Calculated properties

| formula | symmetry | case | method | distance from the Sc atom to its nearest neighbour, Sb (charge 0) [Å] | displacement of the Sc atom from the lattice site (charge 0) [Å] |
|---|---|---|---|---|---|
| ordered Ga0.5Al0.5Sb | P-4m2, tetragonal | Sc substituting for Al (Sc_{Al}), chemically ordered alloy | DD-RSH-CAM | 2.81 | 0.03 |